First-principles data

* Ti₃CoS₆ in R3̄: PBEsol+SOC calculated E_gap 0.0 eV; vs experiment: Co0.3333TiS2 (alloy): band gap 0 eV (a metal, no gap)